DFT results

amorphous Al2O3 with 7.2 OH/nm², reaction [CHO2]* + Mo(CO)6 → [CHO2]Mo(CO)5* + CO at a full inhibitor layer of HCOOH (bound by HCOOH + OH* → CHO2* + H2O; 4.5 per nm²), 1.11 nm² slab cell, gas phase at 10 Pa | transition-state theory on HSE06-D3(BJ)//r²SCAN+rVV10 (remark: not checked against measurements; one patch of a glass that a learned potential made; the slab has a lower form; with estimated vibrations) | log10(r_net / s⁻¹) per site at 150 °C, competing reactions neglected -9.3 | log10(r_net / s⁻¹) per site at 250 °C, competing reactions neglected -7.5 | log10(r_net / s⁻¹) per site at 350 °C, competing reactions neglected -6.3
methylated a-SiO2 slab modeling SiOCH, bearing 2.8 Si-CH3 groups and 1.4 OH groups per nm², reaction O-H* + HfCp2Me2 → O-Hf(C5H5)2Me* + CH4 (HfCp2Me2 = bis(cyclopentadienyl)dimethylhafnium), 1.45 nm² slab cell, gas phase at 10 Pa | transition-state theory on rev-vdW-DF2//r²SCAN+rVV10 (remark: this method missed its lab check on sticking probabilities; one patch of a glass that a learned potential made; the slab may have a lower form) | log10(r_net / s⁻¹) per site at 150 °C, competing reactions neglected -0.4 | log10(r_net / s⁻¹) per site at 250 °C, competing reactions neglected -0.9 | log10(r_net / s⁻¹) per site at 350 °C, competing reactions neglected -1.2 | log10(r_net / s⁻¹) per site at 450 °C, competing reactions neglected -1.4
amorphous Si3N4 with 4.3 NH2 and 4.3 NH per nm², reaction [C2H3O2]* + Ru(cymene)(chd) → [C2H3O2]Ru(cymene)* + chd (Ru(cymene)(chd) = (1,3-cyclohexadiene)(p-cymene)ruthenium) at a full inhibitor layer of acetic acid (bound by AcOH + NH2* → C2H3O2* + NH3; 4.3 per nm²), 1.16 nm² cell, gas at 10 Pa | transition-state theory on optB88-vdW//r²SCAN+rVV10 (remark: not checked against measurements; from a constrained structure, not a true saddle; its edge-sharing tetrahedra may be unusually reactive; one patch of a glass that a learned potential made; the slab has a lower form; the true top may be higher; with estimated vibrations) | log10(r_net / s⁻¹) per site at 150 °C, competing reactions neglected -26.7 | log10(r_net / s⁻¹) per site at 250 °C, competing reactions neglected -21.8 | log10(r_net / s⁻¹) per site at 350 °C, competing reactions neglected -18.4
clean (100) surface of TiN, reaction Mo(cht)(CO)3 → C10H7MoO3* + H* (by C-H scission, on the surface's metal atoms; Mo(cht)(CO)3 = tricarbonyl(cycloheptatriene)molybdenum) at a full inhibitor layer of butanethiol (bound by BuSH → C4H9S* + ½ H2; 5.6 per nm²), 1.78 nm² slab cell, gas phase at 10 Pa | transition-state theory on optB88-vdW//r²SCAN+rVV10 (remark: not checked against measurements; from a constrained structure, not a true saddle; its electronic state is in doubt; other bonds change too; the final products' energy is unknown; the inhibitors move aside, over an unknown barrier; the reference layer relaxed to a lower form; with estimated vibrations) | log10(r_net / s⁻¹) per site at 150 °C, competing reactions neglected -81.2 | log10(r_net / s⁻¹) per site at 250 °C, competing reactions neglected -66.3 | log10(r_net / s⁻¹) per site at 350 °C, competing reactions neglected -56.1
bare copper(111), reaction [C2F3O2]* + Ru(tmm)(CO)3 → [C2F3O2]Ru(tmm)(CO)2* + CO (Ru(tmm)(CO)3 = tricarbonyl(trimethylenemethane)ruthenium) at a full inhibitor layer of CF3COOH (bound by CF3COOH → C2O2F3* + ½ H2; 6.1 per nm²), 1.48 nm² slab cell, gas phase at 10 Pa | transition-state theory on r²SCAN+rVV10 (remark: not checked against measurements; a higher saddle may lie on the way; a spectator ligand has slipped on or left its metal; with estimated vibrations) | log10(r_net / s⁻¹) per site at 150 °C, competing reactions neglected -29.3 | log10(r_net / s⁻¹) per site at 250 °C, competing reactions neglected -23.9 | log10(r_net / s⁻¹) per site at 350 °C, competing reactions neglected -20.1
bare ruthenium(0001), reaction RuO4 → RuO3* + O* at a full inhibitor layer of trichloro(propyl)silane (bound by Si(nPr)Cl3 → SiC3H7Cl* + 2 Cl*; 1.3 per nm²), 1.57 nm² slab cell, gas phase at 10 Pa | transition-state theory on r²SCAN+rVV10 (remark: not checked against measurements; from a constrained structure, not a true saddle; other bonds change too; with estimated vibrations) | log10(r_net / s⁻¹) per site at 150 °C, competing reactions neglected 4.3 | log10(r_net / s⁻¹) per site at 250 °C, competing reactions neglected 4.3 | log10(r_net / s⁻¹) per site at 350 °C, competing reactions neglected 4.2
bare tungsten(110), reaction AlMe3 → AlMe2* + Me* (AlMe3 = trimethylaluminium), 1.13 nm² slab cell, gas phase at 10 Pa | transition-state theory on optB88-vdW//r²SCAN+rVV10 (remark: r2SCAN+rVV10 missed its lab check on sticking probabilities; an upper limit; no saddle was found; other bonds change too) | log10(r_net / s⁻¹) per site at 150 °C, competing reactions neglected 4.5 | log10(r_net / s⁻¹) per site at 250 °C, competing reactions neglected 4.4 | log10(r_net / s⁻¹) per site at 350 °C, competing reactions neglected 4.4 | log10(r_net / s⁻¹) per site at 450 °C, competing reactions neglected 2.7
bare molybdenum(110), reaction Ru(EtCp)2 → Ru(EtCp)* + EtCp* (Ru(EtCp)2 = bis(ethylcyclopentadienyl)ruthenium) at a full inhibitor layer of butanethiol (bound by BuSH → C4H9S* + ½ H2; 5.9 per nm²), 1.54 nm² slab cell, gas phase at 10 Pa | transition-state theory on optB88-vdW//r²SCAN+rVV10 (remark: not checked against measurements; from a constrained structure, not a true saddle; the final products' energy is unknown; the inhibitors move aside, over an unknown barrier; with estimated vibrations) | log10(r_net / s⁻¹) per site at 150 °C, competing reactions neglected -94.7 | log10(r_net / s⁻¹) per site at 250 °C, competing reactions neglected -76.9 | log10(r_net / s⁻¹) per site at 350 °C, competing reactions neglected -64.8